* amorphous Al2O3 with 7.2 OH per nm², MoCl5 adsorbed on a full inhibitor layer of methanesulfonic acid (bound by MeSO3H + OH* → CH3SO3* + H2O; 3.6 per nm²), less one molecule per cell,, 1.11 nm² cell, gas at 10 Pa: transition-state theory on optB88-vdW//r²SCAN+rVV10 (remark: not checked against measurements; one patch of a glass that a learned potential made; the adsorbed precursor has a lower state, perhaps behind a barrier; the slab has a lower form; with estimated vibrations) log10 θ_mol,eq (fractional, non-reactive) at 400 °C -4.3
* amorphous SiO2 with 4.1 OH per 100 Å² of surface, H2 adsorbed on a full inhibitor layer of ethanol (bound by EtOH + OH* → C2H5O* + H2O; 3.4 per nm²), surface cell area 1.45 nm², p = 10 Pa: transition-state theory on optB88-vdW//r²SCAN+rVV10 (remark: r2SCAN+rVV10 missed its lab check on layers' densities and losses; one patch of a glass that a learned potential made; the slab has a lower form) log10 θ_mol,eq (fractional, non-reactive) at 250 °C -6.3
* Mo (110), bare, bis(tert-butylimido)bis(dimethylamido)molybdenum adsorbed on a full inhibitor layer of acetic acid (bound by AcOH → C2H3O* + O* + ½ H2; 3.9 per nm²), less one molecule per cell,, surface cell area 1.54 nm², p = 10 Pa: transition-state theory on rev-vdW-DF2//r²SCAN+rVV10 (remark: not checked against measurements; with estimated vibrations) log10 θ_mol,eq (fractional, non-reactive) at 250 °C -6.5
* a-Si3N4 surface bearing 4.3 NH2 groups and 4.3 NH groups per nm², bis(cyclopentadienyl)cobalt adsorbed, surface cell area 1.16 nm², p = 10 Pa: transition-state theory on rev-vdW-DF2//r²SCAN+rVV10 (remark: not checked against measurements; one patch of a glass that a learned potential made; the slab has a lower form) log10 θ_mol,eq (fractional, non-reactive) at 250 °C -7.6
* clean TiN(100), bis(cyclopentadienyl)ruthenium adsorbed on a full inhibitor layer of aniline (bound by aniline → C6H6N* + ½ H2; 4.5 per nm²), surface cell area 1.78 nm², p = 10 Pa: transition-state theory on rev-vdW-DF2//r²SCAN+rVV10 (remark: not checked against measurements; its electronic state is in doubt; with estimated vibrations) log10 θ_mol,eq (fractional, non-reactive) at 250 °C -8.6
* amorphous HfO2 with 6.7 OH per 100 Å² of surface, trichloro(cyclopentadienyl)hafnium adsorbed on a full inhibitor layer of bis(dimethylamino)dimethylsilane (bound by SiMe2(NMe2)2 + H* → SiC4H12N* + C2H7N; 1.7 per nm²), surface cell area 1.19 nm², p = 10 Pa: transition-state theory on r²SCAN+rVV10 (remark: not checked against measurements; one patch of a glass that a learned potential made; with estimated vibrations) log10 θ_mol,eq (fractional, non-reactive) at 250 °C -9.4
* Ru (0001), bare, tetrakis(tert-butoxo)hafnium adsorbed on a full inhibitor layer of 3-hexyne (bound by hexyne → C6H9* + ½ H2; 3.2 per nm²), surface cell area 1.57 nm², p = 10 Pa: transition-state theory on optB88-vdW//r²SCAN+rVV10 (remark: not checked against measurements; with estimated vibrations) log10 θ_mol,eq (fractional, non-reactive) at 250 °C -5.3
* Cu (100), bare, MoF6 adsorbed, surface cell area 1.01 nm², p = 10 Pa: transition-state theory on rev-vdW-DF2//r²SCAN+rVV10 (remark: this method missed its lab check on desorption) log10 θ_mol,eq (fractional, non-reactive) at 250 °C -1.0